* WSnS4, Cr_Sn in a sheet, 1 in 6: HSEsol (remark: doubtful) density of states within about 0.4 eV of the Fermi level 0.153 states/eV per atom